Simulation summary

## Pd3 Pt4(100) slab (Immm), 5.5 Å thick film
HSE06 results
N(E) within ~0.2 eV of EF: 1.161 states/eV per atom

## CoAlGe (P4/nmm), (100) surface, 5.8 Å film
PBEsol results
N(E) within ~0.2 eV of EF: 0.841 states/eV per atom
near-EF spin polarization: -15.29 %
maximum local spin moment: 0.236 μ_B